First-principles data

[r2SCAN] LiMgPtAl (F-43m): permittivity at 633 nm (ε1) = -13, permittivity at 633 nm (ε2) = 3.4
[r2SCAN] tetragonal Au1 C1 Ir1 La2 (No. 123): permittivity at 633 nm (ε1) = -4.1, permittivity at 633 nm (ε2) = 13
[r2SCAN] orthorhombic Mg1 Pd2 Si1 (No. 63): permittivity at 633 nm (ε1) = -5.5, permittivity at 633 nm (ε2) = 20
[r²SCAN+rVV10] rhombohedral Ge1 S3 Te3 Y8 (No. 166): permittivity at 633 nm (ε1) = 1.5, permittivity at 633 nm (ε2) = 10
[r2SCAN] tetragonal In1 Ir2 Ti2 (No. 127): permittivity at 633 nm (ε1) = 9.5, permittivity at 633 nm (ε2) = 32
[r2SCAN] Rh9Ir2Cu (P4/mmm): permittivity at 633 nm (ε1) = -35, permittivity at 633 nm (ε2) = 34
[r2SCAN] ThTl3 (Pm-3m): permittivity at 633 nm (ε1) = -15, permittivity at 633 nm (ε2) = 18
[r2SCAN] hexagonal Cu1 Nb3 Se6 (No. 193): permittivity at 633 nm (ε1) = 17, permittivity at 633 nm (ε2) = 6.4
[r2SCAN] tetragonal Ag1 As3 Pt4 Sr2 (No. 115): permittivity at 633 nm (ε1) = 2.2, permittivity at 633 nm (ε2) = 15
[r2SCAN] Z phase (CrNbN): permittivity at 633 nm (ε1) = 12, permittivity at 633 nm (ε2) = 19
[r2SCAN] tetragonal Rh8 Sn1 (No. 139): permittivity at 633 nm (ε1) = -21, permittivity at 633 nm (ε2) = 29
[r2SCAN] Mg8ZnGa2 (C2/m): permittivity at 633 nm (ε1) = -24, permittivity at 633 nm (ε2) = 35